Computed values

Σ17 (530)[001] symmetric tilt grain boundary in CsCl-type RuAl by DFT-r2SCAN => smallest distance between two Al atoms 2.62 Å, d_min(Al-Ru) 2.39 Å, smallest distance between two Ru atoms 2.59 Å
D022 Al3Ta by rev-vdW-DF2 => d_min(Al-Al) 2.720 Å, shortest Al-Ta interatomic distance 2.720 Å